DFT results

[DFT-LDA] AsCdSeY (#160) (remark: without LO-TO splitting): top optical phonon = 232 cm⁻¹
[PET-OMat-S (machine-learned potential)] IrGe2 (Fm-3m): bulk modulus = 146 GPa
[SCAN] GeRuV (#187): density of states within about 0.2 eV of the Fermi level = 0.652 states/eV per atom, mean Fermi velocity = 4.405 10⁵ m/s
[MACE-MPA-0 (machine-learned potential)] PdSbSr (#187): shear modulus (Hill average) = 23.85 GPa, Young's modulus (Hill average) = 61.52 GPa, elastic constant C11 = 114.3 GPa, elastic constant C12 = 65.54 GPa, elastic constant C13 = 30.85 GPa, elastic constant C33 = 40.65 GPa
[PET-OMAD-S (machine-learned potential)] Cs2PbS4Zn2 (#12): energy of formation = -0.9 eV per atom
[HISS] HfNi5 (#65), -3% isotropic strain within the (100) plane: calculated band gap = 0.0 eV
[DFT (PBEsol)] Cu4KNb2S8Tl (#6), ε_biax = +2% in the (100) plane, all other strains zero: calculated band gap = 1.5 eV
[DFT (r2SCAN)] K2ScCl5 (P4/mmm): energy of formation = -2.3 eV per atom